DFT results

rhombohedral Bi1 Ge1 Te3 (R-3) by HSE → computed band-gap energy 0.99 eV
tetragonal Al2 Be1 N4 Si1 (I-42m) by GW (G0W0 from r²SCAN) → computed band-gap energy 5.51 eV
monoclinic Os1 Pt1 Sb6 (C2/m) by HSE → computed band-gap energy 0.11 eV
monoclinic As1 Bi7 Lu8 O32 (C2) by r²SCANh → computed band-gap energy 2.06 eV
monoclinic As3 Ge1 In1 Zn1 (Cm) by r²SCAN+rVV10 → computed band-gap energy 0.00 eV
monoclinic Fe1 O8 P2 Zn2 (P2_1/c) by r²SCAN+U → computed band-gap energy 2.78 eV
cubic Hg1 In16 O32 Zn7 (P-43m) by r²SCANh → computed band-gap energy 2.58 eV
K4ZnP2 (R-3m) by HSE → computed band-gap energy 1.63 eV